{"compound": "TiSi", "space_group": "Pnma", "system": "interstitial B, under 1 bar each of B2H6 and H2, if no compound forms", "method": "r2SCAN+rVV10 on rescaled r2SCAN geometries", "remark": "not checked against measurements; beyond the dilute limit, so only a formal value", "log10 of the boron solubility (atoms per host atom) at 800 °C": -0.9}
{"compound": "cubic Pt (platinum)", "space_group": "Fm3̄m", "system": "Bᵢ, in 1 bar B₂H₆ + 1 bar H₂, provided no compound precipitates", "method": "r2SCAN+rVV10 on rescaled r2SCAN geometries", "remark": "the same calculation in r2SCAN missed its lab check on heats of solution; run without spin, though r2SCAN would give the crystal moments; beyond the dilute limit, so only a formal value", "log10 of the boron solubility (atoms per host atom) at 100 °C": 11.1, "log10 of the boron solubility (atoms per host atom) at 400 °C": 8.4, "log10 of the boron solubility (atoms per host atom) at 800 °C": 7.3}
{"compound": "tetragonal WSi₂ (tungsten disilicide)", "space_group": "I4/mmm", "system": "Bᵢ, in 1 bar B₂H₆ + 1 bar H₂, provided no compound precipitates", "method": "r2SCAN+rVV10 on rescaled r2SCAN geometries", "remark": "not checked against measurements", "log10 of the boron solubility (atoms per host atom) at 100 °C": -30.2, "log10 of the boron solubility (atoms per host atom) at 400 °C": -14.6, "log10 of the boron solubility (atoms per host atom) at 800 °C": -7.2}
{"compound": "cubic Al (aluminum)", "space_group": "Fm3̄m", "system": "B at a vacancy trap site, equilibrium vacancies, 1 bar B₂H₆ + 1 bar H₂, compound formation excluded", "method": "r2SCAN meta-GGA", "remark": "not checked against measurements", "log10 of the boron solubility (atoms per host atom) at 100 °C": -21.5, "log10 of the boron solubility (atoms per host atom) at 400 °C": -9.1, "log10 of the boron solubility (atoms per host atom) at 800 °C": -3.3}
{"compound": "cubic Cu (copper)", "space_group": "Fm3̄m", "system": "B at a vacancy trap site, equilibrium vacancies, 1 bar B₂H₆ + 1 bar H₂, compound formation excluded", "method": "PBEsol on rescaled r2SCAN geometries", "remark": "not checked against measurements; beyond the dilute limit, so only a formal value", "log10 of the boron solubility (atoms per host atom) at 800 °C": -0.1}
{"compound": "hexagonal TaN (tantalum nitride)", "space_group": "P6̄m2", "system": "Bᵢ, kick-out configuration with B on the N site, in equilibrium with 1 bar B₂H₆ and 1 bar H₂, provided no compound precipitates", "method": "RPBE on rescaled r2SCAN geometries", "remark": "not checked against measurements", "log10 of the boron solubility (atoms per host atom) at 100 °C": -61.9, "log10 of the boron solubility (atoms per host atom) at 400 °C": -31.9, "log10 of the boron solubility (atoms per host atom) at 800 °C": -17.9}
{"compound": "hexagonal Ti (titanium)", "space_group": "P6₃/mmc", "system": "B at a vacancy trap site, equilibrium vacancies, 1 bar B₂H₆ + 1 bar H₂, compound formation excluded", "method": "r2SCAN+rVV10 on rescaled r2SCAN geometries", "remark": "not checked against measurements", "log10 of the boron solubility (atoms per host atom) at 100 °C": -2.2}
{"compound": "orthorhombic NiSi (nickel monosilicide)", "space_group": "Pnma", "system": "Bᵢ, in 1 bar B₂H₆ + 1 bar H₂, provided no compound precipitates", "method": "RPBE on rescaled r2SCAN geometries", "remark": "not checked against measurements", "log10 of the boron solubility (atoms per host atom) at 100 °C": -21.2, "log10 of the boron solubility (atoms per host atom) at 400 °C": -9.5, "log10 of the boron solubility (atoms per host atom) at 800 °C": -4.0}
{"compound": "Ti2AlC", "space_group": "P63/mmc", "system": "interstitial B, under 1 bar each of B2H6 and H2, if no compound forms", "method": "PBEsol on rescaled r2SCAN geometries", "remark": "not checked against measurements; beyond the dilute limit, so only a formal value", "log10 of the boron solubility (atoms per host atom) at 100 °C": 3.4, "log10 of the boron solubility (atoms per host atom) at 400 °C": 4.2, "log10 of the boron solubility (atoms per host atom) at 800 °C": 4.7}
{"compound": "RhAl", "space_group": "Pm-3m", "system": "interstitial B, under 1 bar each of B2H6 and H2, if no compound forms", "method": "RPBE on rescaled r2SCAN geometries", "remark": "not checked against measurements", "log10 of the boron solubility (atoms per host atom) at 100 °C": -42.6, "log10 of the boron solubility (atoms per host atom) at 400 °C": -21.3, "log10 of the boron solubility (atoms per host atom) at 800 °C": -11.3}
{"compound": "Ir", "space_group": "Fm-3m", "system": "interstitial B, under 1 bar each of B2H6 and H2, if no compound forms", "method": "PBEsol on rescaled r2SCAN geometries", "remark": "the same calculation in r2SCAN missed its lab check on heats of solution", "log10 of the boron solubility (atoms per host atom) at 100 °C": -7.7, "log10 of the boron solubility (atoms per host atom) at 400 °C": -2.1}
{"compound": "TiSi2", "space_group": "Fddd", "system": "interstitial B, under 1 bar each of B2H6 and H2, if no compound forms", "method": "r2SCAN+rVV10 on rescaled r2SCAN geometries", "remark": "not checked against measurements; beyond the dilute limit, so only a formal value", "log10 of the boron solubility (atoms per host atom) at 100 °C": -1.1, "log10 of the boron solubility (atoms per host atom) at 400 °C": 1.6, "log10 of the boron solubility (atoms per host atom) at 800 °C": 3.0}